SiBCN glass (H atomic fraction 8%, model stoichiometry Si28B24N54C8H10), reaction Si-N + H2 → Si-H + H-N of one molecule with one Si-N bond, one representative scissile bond (1.74 Å), attacked Si centre bound to 4 N, leaving-group N bound to 1 B and 2 Si at 116° and 121° to the scissile bond by r2SCAN+rVV10 (remark: the glass is a bond-switching model; other bonds change too; this glass's gap and easiest reactions may be those of defects) → zero-point vibrational energy correction for the pre-reactive complex with respect to the separated molecule and glass 0.14 eV
CH3NCH2/β-Mo2N(001) (mixed Mo/N termination) by rev-vdW-DF2 → ΔZPE of adsorption 0 eV, adsorbate net charge from Bader charge analysis -0.84 e, adsorption-induced work function change at a coverage of one adsorbate per 1.08 nm² -0.29 eV, ω_max of the adsorbate (harmonic) 3014 cm^-1
aqueous cleavage of the Si-Si bond of SiF-Si under the dimer of a nine-atom cage cut from Si(100) and capped with H (a cluster model of silicon) by F⁻, 3 additional explicit H₂O, etchant at 1 mol L⁻¹, associative reaction path by ωB97M-V/SMD//B3LYP-D4 (remark: this method missed its lab check; no saddle was found, so a constrained structure stands in for it) → free energy of the second transition state (Si–Si bond breaking) with respect to the isolated reactants at 25 °C 51.2 kJ mol⁻¹, TS3 free energy referenced to the free reactants (Si-O bond making, 25 °C) 62.6 kJ mol⁻¹
H-covered Ge(111) with one adatom bound to each topmost Ge, etch step (*Ge)3GeF + HF(g) → (*Ge)2GeF2 + *GeH (HF breaking the Ge-Ge back bond), A_cell = 1.25 nm² by HSE06-D3(BJ)//r2SCAN+rVV10 (remark: its k-points omit Γ, so the gap may be too wide) → calculated Eg of the thin slab before reaction, surface states included 1.81 eV, highest occupied orbital energy of the initial slab on the absolute vacuum scale -5.18 eV, energy of the lowest unoccupied state of the initial slab, referenced to vacuum -3.36 eV, calculated transition-state bandgap of the thin slab with surface states 1.77 eV, calculated band gap of the thin slab with adsorbed products, including surface states 1.89 eV
Si(100)-(2×1), with one H on each dimer atom, ordered monolayer of the alkene C14H25F3 (Si-H* + R-CH=CH2 → Si-CH2CH2R*, R = 12,12,12-trifluorododecyl), 3.38 molecules per nm², 2 per cell by optB88-vdW on rev-vdW-DF2 geometries (remark: this kind of calculation missed its lab check; such changes were mostly too negative) → work function shift ΔΦ on coating (vacuum-level step, excluding band bending) 0.51 eV
a-In-Ga-Zn-O (In:Ga:Zn = 2:1:3) containing an F_i defect, fluoride site in the -1 state, F bound to 3 In (2.15, 2.17, 2.62 Å), EF at the CB edge, vs. ½F2 by r2SCAN (remark: a learned potential made the glass; not checked against measurements; one site in one model) → energy required to form the defect in charge state -1 -3.50 eV
amorphous In-Ga-Zn oxide (In:Ga:Zn = 1:4:1), O atom (bonded to 2 Ga and 1 Zn; 3.36 Å from the defect) at an O vacancy holding one H (charge -1; as H on metal; the missing O was bonded to 3 Ga; nearest metals Ga at 1.8 Å, Ga at 2.0 Å, Ga at 2.3 Å, In at 2.8 Å and Ga at 2.9 Å) by HSE06 on r2SCAN geometries (remark: such values missed their lab check; a learned potential made the glass; metals trap two of the electrons, and in HSE06 such forms are almost never as stable as charge +1; includes a lasting rearrangement of the glass) → nuclear quadrupole coupling constant C_Q of ¹⁷O 4.58 MHz
dissociation of gaseous In(NH2)2⁻ into In(NH2) and NH2⁻ by ωB97M-V//ωB97X-D3(BJ) (remark: not checked against measurements) → energy change on dissociation at 0 K 2.34 eV
wurtzite AlN co-doped with Ga (4.17% of cation sites) and Lu (4.17% of cation sites), fully relaxed, single Al44Ga2Lu2N48 SQS by LDA → static dielectric constant in the c-plane, strain-clamped 8.36, clamped static relative permittivity along the c axis 9.90
β-phase Si3N4(0001) covered by 6.0 OH and 6.0 NH per nm², reaction O-H* + Ru(tmm)(CO)3 → O-Ru(CO)3(tmm·H)* (Ru(tmm)(CO)3 = tricarbonyl(trimethylenemethane)ruthenium), in-plane cell area 1.50 nm² by r2SCAN+rVV10 (remark: this method missed its lab check on barriers; a lower path may exist; the slab has a lower form) → activation barrier from the adsorbed state 1.50 eV, transition-state level, with the zero of energy at the separated reactants 0.84 eV
electron-induced heterolytic cleavage IrClBr2 → IrBr2⁺ + Cl⁻ in the gas phase by ωB97M-V//ωB97X-D3(BJ) (remark: not checked against measurements; a ground state's spin is unsure) → 0 K thermochemical threshold energy 8.59 eV
ZrO2:(Lu,Nb) in the polar Pca2₁ phase, on 6.25% and 6.25% of cation sites respectively, unstressed, one Zr28Lu2Nb2O64 SQS, +P to −P along the lowest unconstrained path located, 32 f.u. switched by LDA (remark: not checked against measurements; its saddle is one of uniform reversal) → ΔEsw (switching barrier) 31.6 meV per formula unit
reactant complex of the gas-phase oxidative addition Ru(C2H5)Cp(CO) + NH3 → RuH(C2H5)(NH2)Cp(CO), spin multiplicity 1 by ωB97X-D3(BJ) → nitrogen–hydrogen distance for the bond that the reaction cleaves 1.02 angstrom, N-H Mayer bond order (bond broken by the reaction) 0.96, Ru–N separation for the bond created by the reaction 2.15 angstrom, Mayer bond order of the Ru–N bond formed in the reaction 0.44, Ru–H separation for the bond created by the reaction 2.66 angstrom, Mayer bond order of the Ru–H bond formed in the reaction 0.02
tetragonal (P42/nmc) Hf0.5Zr0.5O2 with Al on 6.25% of the cation sites and compensating vacancies on 1.56% of the O sites, clamped to the polar phase's (001) plane at 0% biaxial strain, in its own lowest orientation, one quasi-random Hf15Zr15Al2O63 cell by r2SCAN+rVV10 (remark: not checked against measurements; the tetragonal cell is distorted, and is tetragonal only on average) → smallest pseudocubic lattice constant 5.019 angstrom, intermediate pseudocubic lattice constant 5.062 angstrom, length of the longest pseudocubic cell edge 5.240 angstrom
sublimation Zn(C4H7O2)2(s) → Zn(C4H7O2)2(g) (C4H7O2 has SMILES CC(C)C(=O)[O-]), chain structure, space group P21, 4 formula units per primitive cell by rev-vdW-DF2 (remark: this method missed its lab check on differences between like compounds; the volume may be wrong, to judge by measurements; this functional's sublimation energies depend on the pseudopotentials) → magnitude of the static lattice energy (vibrations neglected) 184.7 kJ mol⁻¹, ΔH_sub(298 K) estimated as ΔE_static − 2RT 179.8 kJ mol⁻¹
NiSi2 in Fm-3m, no. 225, Co_{Si} by RPBE + defect scattering theory (remark: not checked against measurements; the real crystal may never be dilute in its defects; may not be converged with the cell's size; its electronic state is unsure) → specific residual resistivity (dilute limit) 18.2 μΩ cm per at.%
vacuum-separated Hf0.5Zr0.5O2 (100) slab containing 6 cation planes and constructed from the non-centrosymmetric orthorhombic structure (space group Pca2_1), polar axis c, Hf and Zr in alternate planes, 1×2 cell, bare, doped with 2 Y for Hf and 1 O vacancy per 51 Å² cell, dopants in the middle layers by r2SCAN+rVV10 (remark: not checked against measurements; the doped film is only metastable) → ECN_av(Y) 5.95, mean Y bond distance 2.232 angstrom, average Bader charge on the yttrium atoms 2.21 e, Y–Y nearest-neighbour separation 3.70 angstrom, closest Y-to-O-vacancy distance 2.09 angstrom, mean change in the vectors of bonds distant from the dopant sites 0.13 angstrom
amorphous InGaZnO4, H atom (neighbours In at 1.82 Å (which has 5 O), In at 2.16 Å (4 O); nearest O at 2.61 and 2.81 Å) at an O vacancy holding one H (charge -1; as H on metal; the missing O was bonded to 2 In and 1 Ga; nearest metals In at 1.9 Å, In at 2.5 Å, Ga at 3.1 Å, Ga at 3.7 Å and Ga at 3.8 Å) by LAK on r2SCAN geometries (remark: such values missed their lab check, which had only other elements; a learned potential made the glass; it may ionize in a larger cell; metals trap two of the electrons, and in HSE06 such forms are almost never as stable as charge +1) → C_Q (e²qQ/h) of ²H 0.062 MHz, electric-field-gradient (EFG) asymmetry η 0.14
loss of one H atom from adsorbed CH2CHCH to the Mo(110) surface, leaving CHCHCH* and H* by r2SCAN+rVV10//rev-vdW-DF2 (remark: not checked against measurements) → reaction energy relative to isolated adsorbed species, without coadsorbate interactions -0.51 eV
symmetric Σ13(431) grain boundary in FCC Rh with tilt axis [-111] by r2SCAN (remark: this method missed its lab check) → grain-boundary energy γGB 1.578 J/m², area-normalised excess volume 0.29 angstrom
MoP in P-6m2, no. 187, suspended (10-10)-oriented film, 1.12 nm in thickness,, asymmetric slab of 8 atomic layers, ordered F adlayer of 9.7 atoms/nm² on the P-terminated top surface, T = 300 K, transport along [0001] by r2SCAN (remark: not checked against measurements) → ballistic conductance per unit width at E − EF = -0.2 eV 9.70 G₀/nm, ballistic conductance per unit width at E − EF = -0.1 eV 7.42 G₀/nm, ballistic conductance per unit width at E − EF = +0.1 eV 7.60 G₀/nm, ballistic conductance per unit width at E − EF = +0.2 eV 7.81 G₀/nm
gas-phase reaction RuCl4 → RuCl3 + Cl by a collision-limit estimate on PBE0-D3(BJ) with Lindemann falloff (remark: not checked against measurements; a ground state's spin is unsure; the products need a change of spin) → decadic logarithm of the maximum rate coefficient in s⁻¹ at 300 °C in 100 Pa of N2 -6.5
α-quartz SiO2 in P3221, no. 154, Pt_{i}, charge -1, spin 1/2, about C1 symmetry, nucleus: Pt with 1 Si at 2.20 Å and 2 O at 2.34 to 2.35 Å, part of the defect and with the most spin by r2SCAN on HSE06 geometries (remark: transition-metal guests' couplings missed their lab check; this charge is never the stable one; much of the isotropic part may be the PAW potential's error; the orbital term is left out, and may be large; in a test radical the isotropic part was over 25% off the all-electron value) → ¹⁹⁵Pt isotropic hyperfine constant 14304 MHz
F–Na pair (neutral atoms, isolated), best candidate found for the electronic ground state by scalar-relativistic r2SCAN → ΔE from the lowest to the next-lowest electronic configuration found at R = 0.45 Å 0.45 eV, ΔE from the lowest to the next-lowest electronic configuration found at R = 0.5 Å 0.60 eV, ΔE from the lowest to the next-lowest electronic configuration found at R = 0.6 Å 0.89 eV, ΔE from the lowest to the next-lowest electronic configuration found at R = 0.9 Å 0.96 eV, ΔE from the lowest to the next-lowest electronic configuration found at R = 1 Å 0.36 eV